Simulation summary

Crystal, Symmetry, System, Functional, Remark, Result
trigonal Co2Ni3Pd, "P3m1, No. 156", "-4.5% biaxial strain in the (0001) plane, other dimensions held", EAM (force field), -, strain energy per atom 73.51 meV per atom; half-trace of the in-plane stress tensor (compression negative) -25.23 GPa
tetragonal NbP, "I4_1md, No. 109", "+1.5% biaxial strain in the (110) plane, other dimensions held", PET-MAD-S 1.6 (machine-learned potential), -, strain energy per atom 8.811 meV per atom; half-trace of the in-plane stress tensor (compression negative) 5.832 GPa
SnSi2O6, C222, -1.5% biaxial strain in the (100) plane, PBE, -, strain energy per atom 2.885 meV per atom; half-trace of the in-plane stress tensor (compression negative) -1.729 GPa
high quartz (O2Si), -, -3.6% uniaxial strain along [1-100], Vashishta (force field), -, strain energy per atom 3.659 meV per atom; σ_uniaxial (tensile > 0) -2.348 GPa
monoclinic NiSi4Ti2Zr, "Pm, No. 6", +3% shear strain between [100] and [010], PET-OMat-S (machine-learned potential), -, strain energy per atom 2.432 meV per atom; tangential stress 1.751 GPa
InGaAsSb, Pmm2, +1.5% biaxial strain in the (001) plane, PBEsol, -, strain energy per atom 2.882 meV per atom; half-trace of the in-plane stress tensor (compression negative) 1.098 GPa
monoclinic AlO3Sc, "C2/m, No. 12", -3% uniaxial strain along [010], rigid-ion Morse (force field), -, strain energy per atom 8.124 meV per atom; σ_uniaxial (tensile > 0) -8.518 GPa
HfS3SeSn, -, "isolated sheet, +1.6% uniaxial strain in its plane, at right angles to a shortest lattice vector", PET-OMat-S (machine-learned potential), -, strain energy per atom 1.750 meV per atom; uniaxial membrane stress (negative in compression) 0.861 N/m
tetragonal BaO6SrZr2, "P4/mmm, No. 123", -0.75% biaxial strain in the (001) plane, PET-MAD-S 1.6 (machine-learned potential), -, strain energy per atom 1.880 meV per atom; half-trace of the in-plane stress tensor (compression negative) -2.821 GPa
rhombohedral Ge2STe, "R3m, No. 160", "+1.5% biaxial strain in the (10-10) plane, other dimensions held", PBEsol, -, strain energy per atom 3.105 meV per atom; half-trace of the in-plane stress tensor (compression negative) 1.615 GPa
33R-CSi, -, +1.5% uniaxial strain along [11-20], MEAM (force field), -, strain energy per atom 2.558 meV per atom; σ_uniaxial (tensile > 0) 5.266 GPa
rhombohedral AlSSeTl, "R3m, No. 160", +1.5% biaxial strain in the (0001) plane, optB88-vdW, -, strain energy per atom 3.689 meV per atom; half-trace of the in-plane stress tensor (compression negative) 1.638 GPa
benitoite-type BaO9Si3Ti, -, +0.5% biaxial strain in the (10-10) plane, r2SCAN, -, strain energy per atom 0.381 meV per atom; half-trace of the in-plane stress tensor (compression negative) 1.182 GPa
triclinic GeLi4O4, "P-1, No. 2", +2% biaxial strain in the (001) plane, PET-OMat-S (machine-learned potential), -, strain energy per atom 3.512 meV per atom; half-trace of the in-plane stress tensor (compression negative) 2.601 GPa
rhombohedral Mg3O5Zn2, "R-3m, No. 166", +3.38% shear strain between [1-100] and [11-20], vdW-DF2, -, strain energy per atom 3.428 meV per atom; tangential stress 3.337 GPa
rhombohedral Li8O6W, "R-3, No. 148", +3% biaxial strain in the (0001) plane, PBEsol, -, strain energy per atom 8.892 meV per atom; half-trace of the in-plane stress tensor (compression negative) 5.507 GPa
orthorhombic GeO4Si, "Cmmm, No. 65", +2% biaxial strain in the (001) plane, PBEsol, -, strain energy per atom 8.383 meV per atom; half-trace of the in-plane stress tensor (compression negative) 7.814 GPa
orthorhombic C4GeSi4Sn, "Imm2, No. 44", +1.5% biaxial strain in the (001) plane, PBEsol, doubtful, strain energy per atom 4.398 meV per atom
tetragonal Ba2CuO6Te, "I4/mmm, No. 139", "+3% biaxial strain in the (110) plane, other dimensions held", MACE-MPA-0 (machine-learned potential), doubtful: it relaxed to a cell whose proportions differ from the given one's by over 8%, strain energy per atom 13.46 meV per atom; half-trace of the in-plane stress tensor (compression negative) 4.517 GPa
orthorhombic Si7Sn, "Amm2, No. 38", -2% biaxial strain in the (001) plane, LAK, -, strain energy per atom 9.448 meV per atom; half-trace of the in-plane stress tensor (compression negative) -3.532 GPa
monoclinic AlGaIn2O6, "Cm, No. 8", -1.2% biaxial strain in the (100) plane, r2SCAN, -, strain energy per atom 2.306 meV per atom; half-trace of the in-plane stress tensor (compression negative) -2.571 GPa
orthorhombic MoSi6W2, "C222, No. 21", +3% uniaxial strain along [100], MACE-MPA-0 (machine-learned potential), -, strain energy per atom 15.53 meV per atom; σ_uniaxial (tensile > 0) 11.77 GPa
monoclinic Ge3Si13, "Cm, No. 8", +1.6% biaxial strain in the (001) plane, Tersoff (force field), -, strain energy per atom 5.439 meV per atom; half-trace of the in-plane stress tensor (compression negative) 2.610 GPa
YAlO3, R-3c, +1% biaxial strain in the (0001) plane, PW91, -, strain energy per atom 2.927 meV per atom; half-trace of the in-plane stress tensor (compression negative) 4.619 GPa